At the harmonic transition-state theory on optB88-vdW//rev-vdW-DF2 level, the reaction Ru(cymene)(tmm)* → Ru(cyclo[C(CH(CH3)2)CHCHC(CH2)CHCH])(tmm)* + H* on Ru(0001) (cymene: p-cymene, tmm: trimethylenemethane) (remark: the same calculation in rev-vdW-DF2 missed its lab check on barriers) shows a log10 of the forward rate constant in s⁻¹ at 200 °C of 9.8, a log10 of the forward rate constant in s⁻¹ at 300 °C of 10.4, a log10 of the forward rate constant in s⁻¹ at 400 °C of 10.8, a log10(k_rev/s⁻¹) at 300 °C, per site at unit coverages of -16.7 and a log10 of the reactive uptake coefficient per gas-surface collision at T = 300 °C of 0.0. At the harmonic transition-state theory on optB88-vdW//rev-vdW-DF2 level, the surface reaction BHOH_ads → BH_ads + OH_ads over Mo(110) (remark: the same calculation in rev-vdW-DF2 missed its lab check on barriers) shows a log10 of the forward rate constant in s⁻¹ at 200 °C of 3.3, a log10 of the forward rate constant in s⁻¹ at 300 °C of 4.9, a log10 of the forward rate constant in s⁻¹ at 400 °C of 6.1 and a log10(k_rev/s⁻¹) at 300 °C, per site at unit coverages of 4.2. According to harmonic transition-state theory on r2SCAN+rVV10//rev-vdW-DF2, the surface reaction CNC(CH3)NC* + O* ⟶ CNC(CH2)NC* + OH* on the Rh(111) slab (remark: the same calculation in rev-vdW-DF2 missed its lab check on barriers; the slab's lower magnetic state isn't used) has a lg(k_f/s⁻¹) at 200 °C, site-normalised, unit coverages of -2.9, a lg(k_f/s⁻¹) at 300 °C, site-normalised, unit coverages of -0.2, a lg(k_f/s⁻¹) at 400 °C, site-normalised, unit coverages of 1.6 and a log10(k_rev/s⁻¹) at 300 °C, per site at unit coverages of 8.6. According to harmonic transition-state theory on rev-vdW-DF2, the reaction IrCp(CO)2* + O* → Ir(CO)2* + cyclo[CH(O)CHCHCHCH]* on Ir(211) (remark: this method missed its lab check on barriers; a pose with a barely broken bond is lower; a much lower path may exist; only an estimate, as no saddle converged) has a lg(k_f/s⁻¹) at 200 °C, site-normalised, unit coverages of -13.6, a lg(k_f/s⁻¹) at 300 °C, site-normalised, unit coverages of -9.0 and a lg(k_f/s⁻¹) at 400 °C, site-normalised, unit coverages of -5.7. According to harmonic transition-state theory on optB88-vdW//rev-vdW-DF2, Ir(CH2CHCH2)2(CH2CHCH)(a) → Ir(CH2CHCH2)2(a) + CH2CHCH(a), IrAl(110), Al/Ir termination (remark: the same calculation in rev-vdW-DF2 missed its lab check on barriers) has a log10 of the forward rate constant in s⁻¹ at 200 °C of 8.2, a log10 of the forward rate constant in s⁻¹ at 300 °C of 9.1 and a log10 of the forward rate constant in s⁻¹ at 400 °C of 9.7.